Simulation summary

DyPSeS3 (P-1, triclinic) / r²SCAN+rVV10 / hole density of states mass: 1.8 m_e / effective density of valence states at 300 K: 5.9e+19 per cm³ / distance to the next valence band: 0.24 eV
Bi2S2BrCl (Pmm2, orthorhombic) / r²SCAN+rVV10 / hole density of states mass: 1.7 m_e / effective density of valence states at 300 K: 5.7e+19 per cm³ / distance to the next valence band: 0.26 eV
UOI (C2/m, monoclinic) / r²SCAN+rVV10 / hole density of states mass: 12 m_e / effective density of valence states at 300 K: 1e+21 per cm³ / distance to the next valence band of its spin: 0.00 eV
PdGeS3 (Cmc21, orthorhombic) / r²SCAN+rVV10 / hole density of states mass: 1.5 m_e / effective density of valence states at 300 K: 4.6e+19 per cm³ / distance to the next valence band: 0.52 eV
PtTeBr2 (P-1, triclinic) / r²SCAN+rVV10 / hole density of states mass: 1.2 m_e / effective density of valence states at 300 K: 3.2e+19 per cm³ / distance to the next valence band: 0.13 eV
lead fluoroberyllate (Pnma, orthorhombic) / r²SCAN+rVV10 / hole density of states mass: 8.0 m_e / effective density of valence states at 300 K: 5.6e+20 per cm³ / distance to the next valence band: 0.00 eV
V3OF11 (P21, monoclinic) / r²SCAN+U+rVV10 / hole density of states mass: 11 m_e / effective density of valence states at 300 K: 9.3e+20 per cm³ / distance to the next valence band of its spin: 0.07 eV
C16H22N2O20P4Zn3 (P-1) / r²SCAN+rVV10 / hole density of states mass: 11 m_e / effective density of valence states at 300 K: 8.9e+20 per cm³ / distance to the next valence band: 0.00 eV
C8H6AgN3 (P21/c, monoclinic) / r²SCAN+rVV10 / hole density of states mass: 2.1 m_e / effective density of valence states at 300 K: 7.7e+19 per cm³ / distance to the next valence band: 0.00 eV
ErTbCl6 (C2, monoclinic) / r²SCAN+rVV10 / hole density of states mass: 2.9 m_e / effective density of valence states at 300 K: 1.2e+20 per cm³ / distance to the next valence band: 0.19 eV
HoSbBr6 (C2, monoclinic) / r²SCAN+rVV10 / hole density of states mass: 3.9 m_e / effective density of valence states at 300 K: 1.9e+20 per cm³ / distance to the next valence band: 0.76 eV
InSbSe (Pm) / r²SCAN+rVV10 / hole density of states mass: 1.2 m_e / effective density of valence states at 300 K: 3.5e+19 per cm³ / distance to the next valence band: 0.67 eV
HoO4N (Pcca, orthorhombic) / r²SCAN+rVV10 / hole density of states mass: 10 m_e / effective density of valence states at 300 K: 8e+20 per cm³ / distance to the next valence band: 0.00 eV
LuS2H (Cmc21, orthorhombic) / r²SCAN+rVV10 / hole density of states mass: 1.0 m_e / effective density of valence states at 300 K: 2.5e+19 per cm³ / distance to the next valence band: 0.06 eV
CaMg(HAsO4)2·2H2O (P-1) / r²SCAN+rVV10 / hole density of states mass: 13 m_e / effective density of valence states at 300 K: 1.1e+21 per cm³ / distance to the next valence band: 0.01 eV
diphosphorus trisulfide (Pmn21, orthorhombic) / r²SCAN+rVV10 / hole density of states mass: 5.7 m_e / effective density of valence states at 300 K: 3.4e+20 per cm³ / distance to the next valence band: 0.00 eV
NpTlSe2F (P21/m, monoclinic) / r²SCAN+rVV10 / hole density of states mass: 6.0 m_e / effective density of valence states at 300 K: 3.6e+20 per cm³ / distance to the next valence band of its spin: 0.00 eV
OsAg2BaBr8 (P-1, triclinic) / r²SCAN+rVV10 / hole density of states mass: 4.6 m_e / effective density of valence states at 300 K: 2.5e+20 per cm³ / distance to the next valence band of its spin: 0.23 eV
MnCoBr4 (C2/m, monoclinic) / r²SCAN+U+rVV10 / hole density of states mass: 6.1 m_e / effective density of valence states at 300 K: 3.8e+20 per cm³ / distance to the next valence band of its spin: 0.00 eV
Na2GeO2(OH)2·5H2O (P21, monoclinic) / r²SCAN+rVV10 / hole density of states mass: 11 m_e / effective density of valence states at 300 K: 8.7e+20 per cm³ / distance to the next valence band: 0.00 eV
HfIn2F6 (C2/m, monoclinic) / r²SCAN+rVV10 / hole density of states mass: 1.1 m_e / effective density of valence states at 300 K: 2.8e+19 per cm³ / distance to the next valence band: 2.46 eV
UGaBr6 (C2/m, monoclinic) / r²SCAN+rVV10 / hole density of states mass: 3.5 m_e / effective density of valence states at 300 K: 1.6e+20 per cm³ / distance to the next valence band of its spin: 0.26 eV
lithium chloride monoammoniate (Cmc21, orthorhombic) / r²SCAN+rVV10 / hole density of states mass: 2.4 m_e / effective density of valence states at 300 K: 9.5e+19 per cm³ / distance to the next valence band: 0.09 eV
CsP15 (P-1) / r²SCAN+rVV10 / hole density of states mass: 4.7 m_e / effective density of valence states at 300 K: 2.5e+20 per cm³ / distance to the next valence band: 0.07 eV